Crystal & Symmetry & Case & Theory & Remark & Result \\
\hline
CuAuInAlTe$_{4}$ & I-4 & biaxial ε$_{∥}$ = -0.8%, (110) plane & PET-OMAD-S (machine-learned potential) & - & strain energy per atom 0.819 meV atom⁻¹; ⟨σ$_{∥}$⟩ (tension positive) -0.590 GPa \\
Pb4SSeTe2 & P4/mmm, #123 & - & PET-OMAD-S (machine-learned potential) & - & volume per atom 31 Å^3/atom \\
Y5O7 & C2/m & +4.5% uniaxial strain along [010] & r²SCAN+SOC & - & electronic DOS in a window of about ±0.4 eV centered on the Fermi energy 0.168 states/eV per atom \\
Mn$_{3}$N$_{2}$ & I4/mmm & ε = +3% along [001], all other strain components zero & PBEsol & not the ground state & average distance from each atom to its closest neighbor 1.940 Å; shortest Mn–neighbor distance in the first coordination shell 1.900 Å; longest Mn bond length in the first coordination shell 2.006 Å \\
Ta$_{4}$Pd & I4/m & - & PBEsol & - & elastic tensor component C$_{33}$ 280.2 GPa; elastic tensor component C$_{44}$ 75.91 GPa; polycrystalline Poisson's ratio ν (Hill average) 0.356; speed of sound (longitudinal, polycrystalline) 4.322 km s⁻¹; transverse sound velocity v$_{t}$ of the polycrystalline aggregate 2.042 km s⁻¹; Debye temperature (elastic) 265.6 K \\
NbCo$_{4}$Pt & F-43m & - & TM & - & net magnetic moment μ 0.9 Bohr magnetons per atom \\
Hf$_{2}$Sn & I4/mcm & - & PET-OMAD-S (machine-learned potential) & - & elastic tensor component C$_{44}$ 70.98 GPa; polycrystalline Poisson's ratio ν (Hill average) 0.285; speed of sound (longitudinal, polycrystalline) 3.987 km s⁻¹; transverse sound velocity v$_{t}$ of the polycrystalline aggregate 2.186 km s⁻¹; Debye temperature (elastic) 260.3 K \\
CoSn$_{8}$ & P-62m & - & AM05 & doubtful & electronic DOS in a window of about ±0.2 eV centered on the Fermi energy 0.504 states/eV per atom \\